Formula  System  Theory  Remark  Result
amorphous In-Zn oxide (In:Zn = 1:5)  O atom (bonded to 1 In and 3 Zn; 3.78 Å from the defect) at interstitial H (charge +1; as a hydroxyl; nearest metals Zn at 2.3 Å, Zn at 2.3 Å, Zn at 2.6 Å, Zn at 2.6 Å and Zn at 2.7 Å)  r2SCAN  not checked against measurements; a learned potential made the glass; without the cell's charged background, about 0.2 eV higher per unit of positive charge; with the core hole its sign may differ  initial-state O 1s binding-energy shift (relative to its element's mean in the defect-free film) 0.08 eV; initial-state O 1s binding-energy shift (relative to the same atom without the defect) -0.16 eV
V_N–2H complex near the Si3N4/Si(001) interface  within non-crystalline Si3N4, 2.1 Å from interface no. 1  HSE06  one site in one model; the defect moves or rebonds away from this site; includes a wider rearrangement of the stack; not checked against measurements  passivation reaction energy (negative if exothermic) exchanging atoms with H2 molecules (Fermi level at mid-gap of Si) -0.86 eV